Calculated properties

KLi2CeCl6 in R3 was studied in r²SCAN+U, where its distance to the next valence band of its spin equals 1.87 eV and its distance to the valence top of the other spin equals 1.87 eV.
ScZr2As3 in C2/m was studied in DFT-r2SCAN, where its resistivity times mean free path along worst axis equals 39.6 ×10⁻¹⁶ Ω m².
Within r²SCAN+rVV10 shifted to the HSE06 gap, Cs₂Hg₃Cl₈ in C2/m is found to have an onset of direct absorption at 1 per μm of 4.37 eV, a calculated onset above band gap of 0.18 eV, an onset of direct absorption at 10 per μm of 4.67 eV, a direct absorption at 589 nm of 0.00 per μm and an efficiency of an ideal solar cell 0.5 μm thick by direct absorption of 0.0 %.
Within DFT-r2SCAN, BaYAuSi₃ in Fmmm is found to have a plasma frequency of 2.76 eV, a rms Fermi velocity of 3.68 ×10⁵ m/s, a resistivity times mean free path of 26.4 ×10⁻¹⁶ Ω m², a lowest plasma frequency of 2.15 eV, a highest plasma frequency of 3.41 eV and a resistivity times mean free path along best axis of 17.8 ×10⁻¹⁶ Ω m².
Within DFT-r2SCAN, Nb2Pd3Pt4 in C2/m is found to have a plasma frequency of 3.42 eV, a rms Fermi velocity of 3.69 ×10⁵ m/s, a resistivity times mean free path of 16.4 ×10⁻¹⁶ Ω m², a lowest plasma frequency of 2.83 eV, a highest plasma frequency of 3.70 eV and a resistivity times mean free path along best axis of 13.6 ×10⁻¹⁶ Ω m².
Within DFT-r2SCAN, RbNa2AsO4 in I-42m is found to have a volume of 16 Å³/atom.
NiMnFeS3 in P21/m was studied in r²SCAN+rVV10, where its log moment slope with log volume equals 0.41 and its hydrostatic bulk modulus equals 28.8 GPa.
Mg₁₄SiBi in P6̄m2 was studied in DFT-r2SCAN, where its electrons per atom (filled shells, Si 3p) equals 4.0, its band centre from the Fermi level (filled shells, Si 3p) equals -2.71 eV, its electrons per atom (filled shells, Bi 6s) equals 1.9, its band centre from the Fermi level (filled shells, Bi 6s) equals -11.52 eV, its electrons per atom (filled shells, Bi 6p) equals 4.6 and its band centre from the Fermi level (filled shells, Bi 6p) equals -3.44 eV.
Within r²SCAN+rVV10, C20H22Br2N2O2 in P-1 is found to have an electrons per atom (filled shells, C 2p) of 2.8, a band centre from the valence band top (filled shells, C 2p) of -5.01 eV, an electrons per atom (filled shells, H 1s) of 0.6, a band centre from the valence band top (filled shells, H 1s) of -5.80 eV, an electrons per atom (filled shells, O 2p) of 5.0 and a band centre from the valence band top (filled shells, O 2p) of -3.36 eV.
Within DFT-r2SCAN, Y₃IrO₇ in Cmcm is found to have a shear modulus of 70.1 GPa, a Young's modulus of 186 GPa, a Poisson ratio of 0.32, a density of 6.66 g/cm³, a hydrostatic bulk modulus of 176 GPa and a universal anisotropy index of 1.1.
Within DFT-r2SCAN, TiCoNiIn in F4̄3m is found to have an electrons per atom (filled shells, Ti 3d) of 2.9, a band centre from the Fermi level (filled shells, Ti 3d) of -2.15 eV, an electrons per atom (filled shells, Co 3d) of 7.8, a band centre from the Fermi level (filled shells, Co 3d) of -2.42 eV, an electrons per atom (filled shells, Ni 3d) of 8.8 and a band centre from the Fermi level (filled shells, Ni 3d) of -2.42 eV.
Within r²SCAN+rVV10 shifted to the HSE06 gap, ordered Rb₁.₅K₀.₅Po in P4̄m2 is found to have a calculated onset above band gap of 0.21 eV, an onset of direct absorption at 10 per μm of 3.09 eV, a direct absorption at 589 nm of 0.00 per μm and an efficiency of an ideal solar cell 0.5 μm thick by direct absorption of 13.3 %.